Crystal & Symmetry & Functional & Enthalpy of mixing ΔH_mix from the R3m end members Cs3PS3 and Cs3PSe3 [meV/atom] \\
\hline
monoclinic Cs6P2Se5S & Cm & DFT-PBEsol & 0.899 \\